DFT results

- Ir<sub>2</sub>PdNiSi<sub>2</sub>Ge<sub>2</sub> (Pm): MACE-MPA-0 (machine-learned potential) energy of mixing from Ir2PdNiSi4 and Ir2PdNiGe4 in the Pm structure 35.97 meV/atom